Simulation summary

Crystal	System	Method	Remark	Result
the reaction AlHBr* → AlBr* + H* on Al-terminated D023-ZrAl3(110)	-	RPBE//rev-vdW-DF2	this method puts whole depositions too far uphill	energy of reaction with all species adsorbed separately 0.08 eV
acetylacetonate release RhO(acac)* → RhO* + acac* on rhodium (100)	acac: acetylacetonate	rev-vdW-DF2	this method puts whole depositions too far uphill	energy of reaction with all species adsorbed separately 0.32 eV
normal-density amorphous SiO2 generated by bond switching	reaction Si-O + HBr → Si-Br + H-O of one molecule with one Si-O bond, one bond chosen as representative, 1.61 Å long, coordination 4 O at the attacked Si and 2 Si at the leaving O, angle at that O 146°	r2SCAN+rVV10	this method missed its lab check on reaction energies; the glass is a bond-switching model; the attacked bond doesn't fully break	overall reaction energy from the free gas molecule and guest-free glass to the product (negative if downhill) 1.47 eV
(10-10) face of GaN with all outermost Ga singly NH2-terminated and all outermost N singly H-terminated	reaction N-GaMe2* + N → N-GaMe(CH2)* + NH (hydrogen abstraction by a radical; following N-H* + GaMe3 → N-GaMe2* + CH4; the grafted Ga is bonded to one N and one NH2 of the surface), slab area 0.99 nm² per cell	RPBE//r2SCAN+rVV10	not checked against measurements	ΔE_rxn (separated reactants → separated products) 0.60 eV; ΔE (separated reactants → adsorbed products, before desorption) 0.60 eV; desorption energy E_des of the gaseous product 0.00 eV
Si3H8* → SiH3SiH2* + SiH3* on the (111) face of NiSi, Ni/Si-terminated, with 1.9 acac nm⁻² preadsorbed	1.54 nm² cell, acac: acetylacetonate	RPBE//rev-vdW-DF2	not checked against measurements; an adsorbed state may be short-lived	energy of reaction with all species adsorbed separately -0.93 eV
reaction N2H4* → 2 NH2* on Ir(111) precovered with 2.5 Me-amd per nm²	1.61 nm² cell, Me-amd: N,N'-dimethylacetamidinate	optB88-vdW//rev-vdW-DF2	not checked against measurements	energy of reaction with all species adsorbed separately -0.91 eV
Cl/Si0.5Ge0.5(100)-(2×1) at a coverage of one Cl on each dimer atom	etch step (*Ge)(*Si)(*SiCl)GeCl + H(g) → (*Si)(*SiCl)GeHCl + *Ge• (H• breaking the Ge-Ge back bond), at a site with one Ge that starts bonded to Cl at 2.16, Si at 2.40, Si at 2.47 and Ge at 2.44 Å, whose 2.44 Å bond breaks, 1.22 nm² cell	r2SCAN+rVV10	not checked against measurements; one random arrangement of the alloy	reaction energy ΔEr (product relative to isolated reactants) -0.89 eV
the reaction H2* → 2 H* on Al-terminated Al3Ta(110) precovered with 6.5 I per nm²	1.4 nm² cell	RPBE//rev-vdW-DF2	not checked against measurements; the surface itself rearranges; the layer rearranges into a lower form than its reference; the layer has a lower arrangement that the search missed	energy of reaction with all species adsorbed separately 0.02 eV